Computed values

* amorphous SiOₓ with x = 1.75 (modelled as Si40O70), reaction Si-O + HBr → Si-Br + H-O of one molecule with one Si-O bond, at one 1.63 Å bond picked for a low transition state, with the attacked Si bonded to 3 O and 1 Si, and the leaving O to 2 Si at an angle of 129° to the bond, at the transition state: r2SCAN+rVV10 (remark: the glass is a bond-switching model; the highest of 2 saddles) separation between the Si under attack and the departing O 2.00 Å, r(Si_attacked–Br_molecule) 2.34 Å, d(Br_molecule–H_transferred) 3.71 Å, distance between the leaving O and the transferred H 0.99 Å
* amorphous SiO2 with one OH group to six Si (modelled as Si36O75H6), reaction Si-O + CH3OH → Si-OCH3 + H-O of one molecule with one Si-O bond, at one 1.64 Å bond picked as typical, with the attacked Si bonded to 4 O, and the leaving O to 2 Si at an angle of 132° to the bond, with the molecule beside it, before it reacts: r2SCAN+rVV10 (remark: the glass is a bond-switching model) separation between the Si under attack and the departing O 1.62 Å, r(Si_attacked–O_molecule) 5.93 Å, d(O_molecule–H_transferred) 0.97 Å, distance between the leaving O and the transferred H 7.33 Å
* porous organosilicate glass (SiCOH) with a CH3:Si ratio of 2:3 (Si27C18O45H54 model), reaction Si-O + CH3OH → Si-OCH3 + H-O of one molecule with one Si-O bond, one 1.61 Å bond taken as typical, in a 143° Si–O–Si linkage with 4 O on the attacked Si and 2 Si on the leaving-group O, on reaching the transition state: r2SCAN+rVV10 (remark: the glass is a bond-switching model; the highest of 2 saddles) separation between the Si under attack and the departing O 2.05 Å, r(Si_attacked–O_molecule) 1.70 Å, d(O_molecule–H_transferred) 2.28 Å, distance between the leaving O and the transferred H 0.97 Å